DFT results

formula; method; platinum-carbon distance in the activated complex (bond being broken) [Å]; imaginary frequency of the transition state (magnitude, rigid slab) [cm^-1]; transition-state net Bader charge of the adsorbate [e]; zero-point vibrational energy correction to the forward reaction barrier [eV]
Pt(CH3)2(CO)* → Pt(CH3)2* + CO* on Pt(111); rev-vdW-DF2; 2.80; 43; 0.12; -0.01